Computed values

A two-dimensional crystal of Mo1 Se2 was studied in HSE06@PBE, where its computed lowest direct band-gap energy E_dir equals 2.128 eV. Within HSE, tetragonal Al1 Ga1 Sb2 (P-4m2) is found to have a computed lowest direct band-gap energy E_dir of 1.432 eV.